{"compound": "gaseous CH3CF2", "system": "name: 1,1-difluoroethyl radical", "method": "binary-encounter-Bethe (BEB) theory on G0W0 levels//ωB97X-D3(BJ)", "remark": "not checked against measurements", "total cross section for ionization by electron impact at 10 eV [Å²]": 0.0301, "total cross section for ionization by electron impact at 12 eV [Å²]": 0.134, "total cross section for ionization by electron impact at 15 eV [Å²]": 0.296, "total cross section for ionization by electron impact at 20 eV [Å²]": 1.32, "total cross section for ionization by electron impact at 30 eV [Å²]": 3.50, "total cross section for ionization by electron impact at 50 eV [Å²]": 5.77}
{"compound": "the gas-phase dissociation CrO2H(OiPr) → Cr(O)H(OiPr) + O", "method": "CCSD(T)//ωB97X-D3(BJ)", "remark": "not checked against measurements; some of this molecule's thresholds have a large triples correction", "D_0 [eV]": 5.25}